La2BiO5 in P2_1/c, n-type conduction
functional: r2SCAN + SOC
remark: The undoped crystal's own electrons and holes change the coefficient by 10 μV/K or more up to 10²⁰ per cm³ at 300 K, up to 10²⁰ at 600 K and up to 10²¹ at 900 K, and the second set's often at heavier doping and lower temperature too. Those values hang on the gap, and on giving electrons and holes the same relaxation time. r2SCAN usually makes a gap too narrow. HSE06 gives these bands a gap of 0.11 eV
thermoelectric power at 600 K and a carrier density of 1e+18 cm⁻³: -5 μV K⁻¹
thermoelectric power at 600 K and a carrier density of 1e+19 cm⁻³: -9 μV K⁻¹
thermoelectric power at 600 K and a carrier density of 1e+20 cm⁻³: -47 μV K⁻¹
thermoelectric power at 600 K and a carrier density of 1e+21 cm⁻³: -72 μV K⁻¹

zinc-blende GaSb in F-43m, electrons
functional: HSE06 + SOC
thermoelectric power at 600 K and a carrier density of 1e+18 cm⁻³: -430 μV K⁻¹
thermoelectric power at 600 K and a carrier density of 1e+19 cm⁻³: -279 μV K⁻¹
thermoelectric power at 600 K and a carrier density of 1e+20 cm⁻³: -141 μV K⁻¹

Ca2Mg2As2O in I4/mmm, holes
functional: r2SCAN + SOC
thermoelectric power at 600 K and a carrier density of 1e+18 cm⁻³: 642 μV K⁻¹
thermoelectric power at 600 K and a carrier density of 1e+19 cm⁻³: 445 μV K⁻¹
thermoelectric power at 600 K and a carrier density of 1e+20 cm⁻³: 260 μV K⁻¹
thermoelectric power at 600 K and a carrier density of 1e+21 cm⁻³: 126 μV K⁻¹

Sr7Zr(BO3)6 in R-3, mobile holes (h⁺)
functional: r2SCAN + SOC
remark: The holes are so heavy that they may hop rather than move in bands, which the calculation assumes
thermoelectric power at 600 K and a carrier density of 1e+18 cm⁻³: 813 μV K⁻¹
thermoelectric power at 600 K and a carrier density of 1e+19 cm⁻³: 614 μV K⁻¹
thermoelectric power at 600 K and a carrier density of 1e+20 cm⁻³: 416 μV K⁻¹
thermoelectric power at 600 K and a carrier density of 1e+21 cm⁻³: 217 μV K⁻¹

chalcopyrite ZnGeSb2 in I-42d, electrons
functional: HSE06 + SOC
thermoelectric power at 600 K and a carrier density of 1e+18 cm⁻³: -494 μV K⁻¹
thermoelectric power at 600 K and a carrier density of 1e+19 cm⁻³: -328 μV K⁻¹
thermoelectric power at 600 K and a carrier density of 1e+20 cm⁻³: -168 μV K⁻¹
thermoelectric power at 600 K and a carrier density of 1e+21 cm⁻³: -65 μV K⁻¹

MgCd7Te8 in F-43m, holes
functional: HSE06 + SOC
thermoelectric power at 600 K and a carrier density of 1e+18 cm⁻³: 567 μV K⁻¹
thermoelectric power at 600 K and a carrier density of 1e+19 cm⁻³: 370 μV K⁻¹
thermoelectric power at 600 K and a carrier density of 1e+20 cm⁻³: 185 μV K⁻¹
thermoelectric power at 600 K and a carrier density of 1e+21 cm⁻³: 57 μV K⁻¹

Sr2ZnTe2F2 in P-4m2, mobile holes (h⁺)
functional: r2SCAN + SOC
thermoelectric power at 600 K and a carrier density of 1e+18 cm⁻³: 669 μV K⁻¹
thermoelectric power at 600 K and a carrier density of 1e+19 cm⁻³: 472 μV K⁻¹
thermoelectric power at 600 K and a carrier density of 1e+20 cm⁻³: 287 μV K⁻¹
thermoelectric power at 600 K and a carrier density of 1e+21 cm⁻³: 141 μV K⁻¹

Sr5OS4 in I4, mobile holes (h⁺)
functional: HSE06 + SOC
thermoelectric power at 600 K and a carrier density of 1e+18 cm⁻³: 675 μV K⁻¹
thermoelectric power at 600 K and a carrier density of 1e+19 cm⁻³: 478 μV K⁻¹
thermoelectric power at 600 K and a carrier density of 1e+20 cm⁻³: 288 μV K⁻¹
thermoelectric power at 600 K and a carrier density of 1e+21 cm⁻³: 134 μV K⁻¹

tetragonal Bi4Ti3O12, n-type conduction
functional: r2SCAN + SOC
thermoelectric power at 600 K and a carrier density of 1e+18 cm⁻³: -522 μV K⁻¹
thermoelectric power at 600 K and a carrier density of 1e+19 cm⁻³: -326 μV K⁻¹
thermoelectric power at 600 K and a carrier density of 1e+20 cm⁻³: -152 μV K⁻¹
thermoelectric power at 600 K and a carrier density of 1e+21 cm⁻³: -82 μV K⁻¹

CuInS2 in R3m, n-type conduction
functional: r2SCAN + SOC
remark: The undoped crystal's own electrons and holes change the coefficient by 10 μV/K or more up to 10²⁰ per cm³ at 300 K, up to 10²⁰ at 600 K and up to 10²⁰ at 900 K, and the second set's often at heavier doping and lower temperature too. Those values hang on the overlap, and on giving electrons and holes the same relaxation time. r2SCAN can close a real gap. HSE06 gives these bands a gap of 0.02 eV
thermoelectric power at 600 K and a carrier density of 1e+18 cm⁻³: -18 μV K⁻¹
thermoelectric power at 600 K and a carrier density of 1e+19 cm⁻³: -21 μV K⁻¹
thermoelectric power at 600 K and a carrier density of 1e+20 cm⁻³: -47 μV K⁻¹
thermoelectric power at 600 K and a carrier density of 1e+21 cm⁻³: -44 μV K⁻¹

KC3O5N4H in P-1, n-type conduction
functional: r2SCAN + SOC
remark: The electrons are so heavy that they may hop rather than move in bands, which the calculation assumes
thermoelectric power at 600 K and a carrier density of 1e+18 cm⁻³: -783 μV K⁻¹
thermoelectric power at 600 K and a carrier density of 1e+19 cm⁻³: -584 μV K⁻¹
thermoelectric power at 600 K and a carrier density of 1e+20 cm⁻³: -386 μV K⁻¹
thermoelectric power at 600 K and a carrier density of 1e+21 cm⁻³: -182 μV K⁻¹

ordered Mg0.5Zn0.5Se in P-4m2, mobile holes (h⁺)
functional: HSE06 + SOC
thermoelectric power at 600 K and a carrier density of 1e+18 cm⁻³: 645 μV K⁻¹
thermoelectric power at 600 K and a carrier density of 1e+19 cm⁻³: 448 μV K⁻¹
thermoelectric power at 600 K and a carrier density of 1e+20 cm⁻³: 256 μV K⁻¹
thermoelectric power at 600 K and a carrier density of 1e+21 cm⁻³: 107 μV K⁻¹

AlNb3(PO4)6 in R3, mobile holes (h⁺)
functional: r2SCAN + SOC
remark: The holes are so heavy that they may hop rather than move in bands, which the calculation assumes
thermoelectric power at 600 K and a carrier density of 1e+18 cm⁻³: 795 μV K⁻¹
thermoelectric power at 600 K and a carrier density of 1e+19 cm⁻³: 596 μV K⁻¹
thermoelectric power at 600 K and a carrier density of 1e+20 cm⁻³: 398 μV K⁻¹
thermoelectric power at 600 K and a carrier density of 1e+21 cm⁻³: 200 μV K⁻¹

thortveitite-type Ca2As2O7, mobile holes (h⁺)
functional: HSE06 + SOC
thermoelectric power at 600 K and a carrier density of 1e+18 cm⁻³: 800 μV K⁻¹
thermoelectric power at 600 K and a carrier density of 1e+19 cm⁻³: 601 μV K⁻¹
thermoelectric power at 600 K and a carrier density of 1e+20 cm⁻³: 403 μV K⁻¹
thermoelectric power at 600 K and a carrier density of 1e+21 cm⁻³: 210 μV K⁻¹

Sn2GeF6 in P-1, electrons
functional: HSE06 + SOC
thermoelectric power at 600 K and a carrier density of 1e+18 cm⁻³: -622 μV K⁻¹
thermoelectric power at 600 K and a carrier density of 1e+19 cm⁻³: -424 μV K⁻¹
thermoelectric power at 600 K and a carrier density of 1e+20 cm⁻³: -234 μV K⁻¹
thermoelectric power at 600 K and a carrier density of 1e+21 cm⁻³: -82 μV K⁻¹

Pb3TiO6 in Cmc2_1, mobile holes (h⁺)
functional: HSE06 + SOC
thermoelectric power at 600 K and a carrier density of 1e+18 cm⁻³: 689 μV K⁻¹
thermoelectric power at 600 K and a carrier density of 1e+19 cm⁻³: 490 μV K⁻¹
thermoelectric power at 600 K and a carrier density of 1e+20 cm⁻³: 292 μV K⁻¹
thermoelectric power at 600 K and a carrier density of 1e+21 cm⁻³: 98 μV K⁻¹

LiSmGe in P-62m, mobile holes (h⁺)
functional: r2SCAN + SOC
remark: The undoped crystal's own electrons and holes change the coefficient by 10 μV/K or more up to 10²⁰ per cm³ at 300 K, up to 10²⁰ at 600 K and up to 10²¹ at 900 K, and the second set's often at heavier doping and lower temperature too. Those values, of which some even have their sign reversed, hang on the overlap, and on giving electrons and holes the same relaxation time. r2SCAN can close a real gap. In the DFT code and without spin-orbit coupling, HSE06 gives these bands no gap
thermoelectric power at 600 K and a carrier density of 1e+18 cm⁻³: -46 μV K⁻¹
thermoelectric power at 600 K and a carrier density of 1e+19 cm⁻³: -40 μV K⁻¹
thermoelectric power at 600 K and a carrier density of 1e+20 cm⁻³: 35 μV K⁻¹
thermoelectric power at 600 K and a carrier density of 1e+21 cm⁻³: 96 μV K⁻¹

PtAsP in P2_13, mobile holes (h⁺)
functional: r2SCAN + SOC
remark: The undoped crystal's own electrons and holes change the coefficient by 10 μV/K or more up to 10¹⁸ per cm³ at 900 K, and the second set's often at heavier doping and lower temperature too. Those values hang on the gap, and on giving electrons and holes the same relaxation time. r2SCAN usually makes a gap too narrow. HSE06 gives these bands a gap of 1.10 eV
thermoelectric power at 600 K and a carrier density of 1e+18 cm⁻³: 615 μV K⁻¹
thermoelectric power at 600 K and a carrier density of 1e+19 cm⁻³: 419 μV K⁻¹
thermoelectric power at 600 K and a carrier density of 1e+20 cm⁻³: 231 μV K⁻¹
thermoelectric power at 600 K and a carrier density of 1e+21 cm⁻³: 80 μV K⁻¹

B1 SrO, mobile holes (h⁺)
functional: r2SCAN + SOC
thermoelectric power at 600 K and a carrier density of 1e+18 cm⁻³: 860 μV K⁻¹
thermoelectric power at 600 K and a carrier density of 1e+19 cm⁻³: 662 μV K⁻¹
thermoelectric power at 600 K and a carrier density of 1e+20 cm⁻³: 464 μV K⁻¹
thermoelectric power at 600 K and a carrier density of 1e+21 cm⁻³: 275 μV K⁻¹

LaY7O12 in C2/c, electrons
functional: HSE06 + SOC
thermoelectric power at 600 K and a carrier density of 1e+18 cm⁻³: -514 μV K⁻¹
thermoelectric power at 600 K and a carrier density of 1e+19 cm⁻³: -318 μV K⁻¹
thermoelectric power at 600 K and a carrier density of 1e+20 cm⁻³: -143 μV K⁻¹
thermoelectric power at 600 K and a carrier density of 1e+21 cm⁻³: -42 μV K⁻¹

Ba2Zn2Sb2O in P63/mmc, holes
functional: r2SCAN + SOC
remark: The undoped crystal's own electrons and holes change the coefficient by 10 μV/K or more up to 10¹⁹ per cm³ at 900 K, and the second set's often at heavier doping and lower temperature too. Those values hang on the gap, and on giving electrons and holes the same relaxation time. r2SCAN usually makes a gap too narrow. HSE06 gives these bands a gap of 0.85 eV
thermoelectric power at 600 K and a carrier density of 1e+18 cm⁻³: 419 μV K⁻¹
thermoelectric power at 600 K and a carrier density of 1e+19 cm⁻³: 242 μV K⁻¹
thermoelectric power at 600 K and a carrier density of 1e+20 cm⁻³: 118 μV K⁻¹

CaAu2F12 in C2, mobile holes (h⁺)
functional: r2SCAN + SOC
remark: The holes are so heavy that they may hop rather than move in bands, which the calculation assumes
thermoelectric power at 600 K and a carrier density of 1e+18 cm⁻³: 861 μV K⁻¹
thermoelectric power at 600 K and a carrier density of 1e+19 cm⁻³: 663 μV K⁻¹
thermoelectric power at 600 K and a carrier density of 1e+20 cm⁻³: 464 μV K⁻¹
thermoelectric power at 600 K and a carrier density of 1e+21 cm⁻³: 263 μV K⁻¹

weberite-type La3TaO7 in Cmcm, mobile holes (h⁺)
functional: HSE06 + SOC
thermoelectric power at 600 K and a carrier density of 1e+18 cm⁻³: 704 μV K⁻¹
thermoelectric power at 600 K and a carrier density of 1e+19 cm⁻³: 506 μV K⁻¹
thermoelectric power at 600 K and a carrier density of 1e+20 cm⁻³: 310 μV K⁻¹
thermoelectric power at 600 K and a carrier density of 1e+21 cm⁻³: 132 μV K⁻¹

Al2WO6 in P4_2/mnm, mobile holes (h⁺)
functional: HSE06 + SOC
thermoelectric power at 600 K and a carrier density of 1e+18 cm⁻³: 646 μV K⁻¹
thermoelectric power at 600 K and a carrier density of 1e+19 cm⁻³: 448 μV K⁻¹
thermoelectric power at 600 K and a carrier density of 1e+20 cm⁻³: 254 μV K⁻¹
thermoelectric power at 600 K and a carrier density of 1e+21 cm⁻³: 90 μV K⁻¹

Ba3P3N7 in P2/c, mobile holes (h⁺)
functional: r2SCAN + SOC
thermoelectric power at 600 K and a carrier density of 1e+18 cm⁻³: 718 μV K⁻¹
thermoelectric power at 600 K and a carrier density of 1e+19 cm⁻³: 520 μV K⁻¹
thermoelectric power at 600 K and a carrier density of 1e+20 cm⁻³: 322 μV K⁻¹
thermoelectric power at 600 K and a carrier density of 1e+21 cm⁻³: 127 μV K⁻¹

x-Ca2SiO4 in P21/c, electrons
functional: r2SCAN + SOC
thermoelectric power at 600 K and a carrier density of 1e+18 cm⁻³: -499 μV K⁻¹
thermoelectric power at 600 K and a carrier density of 1e+19 cm⁻³: -303 μV K⁻¹
thermoelectric power at 600 K and a carrier density of 1e+20 cm⁻³: -129 μV K⁻¹

Rh8Zn5B4 in Cmmm, n-type conduction
functional: r2SCAN + SOC
remark: The undoped crystal's own electrons and holes change the coefficient by 10 μV/K or more up to 10²¹ per cm³ at 300 K, up to 10²¹ at 600 K and up to 10²¹ at 900 K, and the second set's often at heavier doping and lower temperature too. Those values, of which some even have their sign reversed, hang on the overlap, and on giving electrons and holes the same relaxation time. r2SCAN can close a real gap
thermoelectric power at 600 K and a carrier density of 1e+18 cm⁻³: 7 μV K⁻¹
thermoelectric power at 600 K and a carrier density of 1e+19 cm⁻³: 7 μV K⁻¹
thermoelectric power at 600 K and a carrier density of 1e+20 cm⁻³: 7 μV K⁻¹
thermoelectric power at 600 K and a carrier density of 1e+21 cm⁻³: 9 μV K⁻¹

GaS in R-3m, holes
functional: r2SCAN + SOC
thermoelectric power at 600 K and a carrier density of 1e+18 cm⁻³: 576 μV K⁻¹
thermoelectric power at 600 K and a carrier density of 1e+19 cm⁻³: 378 μV K⁻¹
thermoelectric power at 600 K and a carrier density of 1e+20 cm⁻³: 188 μV K⁻¹
thermoelectric power at 600 K and a carrier density of 1e+21 cm⁻³: 52 μV K⁻¹

ScInF6 in R-3, n-type conduction
functional: r2SCAN + SOC
thermoelectric power at 600 K and a carrier density of 1e+18 cm⁻³: -547 μV K⁻¹
thermoelectric power at 600 K and a carrier density of 1e+19 cm⁻³: -351 μV K⁻¹
thermoelectric power at 600 K and a carrier density of 1e+20 cm⁻³: -174 μV K⁻¹
thermoelectric power at 600 K and a carrier density of 1e+21 cm⁻³: -97 μV K⁻¹

BaSr2ZrO5 in Immm, n-type conduction
functional: HSE06 + SOC
thermoelectric power at 600 K and a carrier density of 1e+18 cm⁻³: -632 μV K⁻¹
thermoelectric power at 600 K and a carrier density of 1e+19 cm⁻³: -434 μV K⁻¹
thermoelectric power at 600 K and a carrier density of 1e+20 cm⁻³: -244 μV K⁻¹
thermoelectric power at 600 K and a carrier density of 1e+21 cm⁻³: -91 μV K⁻¹

BaZn2O3 in Immm, electrons
functional: r2SCAN + SOC
thermoelectric power at 600 K and a carrier density of 1e+18 cm⁻³: -441 μV K⁻¹
thermoelectric power at 600 K and a carrier density of 1e+19 cm⁻³: -248 μV K⁻¹
thermoelectric power at 600 K and a carrier density of 1e+20 cm⁻³: -91 μV K⁻¹

Na2AuAs in Cmcm, mobile holes (h⁺)
functional: r2SCAN + SOC
remark: The undoped crystal's own electrons and holes change the coefficient by 10 μV/K or more up to 10¹⁹ per cm³ at 600 K and up to 10¹⁹ at 900 K, and the second set's often at heavier doping and lower temperature too. Those values, of which some even have their sign reversed, hang on the gap, and on giving electrons and holes the same relaxation time. r2SCAN usually makes a gap too narrow. HSE06 gives these bands a gap of 0.69 eV
thermoelectric power at 600 K and a carrier density of 1e+18 cm⁻³: 191 μV K⁻¹
thermoelectric power at 600 K and a carrier density of 1e+19 cm⁻³: 415 μV K⁻¹
thermoelectric power at 600 K and a carrier density of 1e+20 cm⁻³: 232 μV K⁻¹
thermoelectric power at 600 K and a carrier density of 1e+21 cm⁻³: 66 μV K⁻¹